First-principles data

CsCl-type VMn by DFT-r2SCAN → highest phonon frequency 306 cm-1, mean phonon frequency 221 cm-1, Debye temperature of the mean phonon frequency 423 K, widest phonon gap 0 cm-1, zero point energy 41.0 meV/atom, isochoric specific heat at 298 K 0.427 J/(g K)
ZnCo2F6 (P-31m, No. 162) by r2SCAN+U → highest phonon frequency 509 cm-1, highest longitudinal phonon frequency at gamma 502 cm-1, mean phonon frequency 267 cm-1, Debye temperature of the mean phonon frequency 513 K, widest phonon gap 0 cm-1, zero point energy 49.7 meV/atom
walstromite (BaCa2Si3O9) by DFT-r2SCAN → highest phonon frequency 1115 cm-1, highest longitudinal phonon frequency at gamma 1113 cm-1, mean phonon frequency 444 cm-1, Debye temperature of the mean phonon frequency 852 K, widest phonon gap 89 cm-1, zero point energy 82.6 meV/atom
Tb7MnI12 (R-3, No. 148) by r2SCAN+rVV10 (remark: may be too low, without LO-TO splitting) → highest phonon frequency 224 cm-1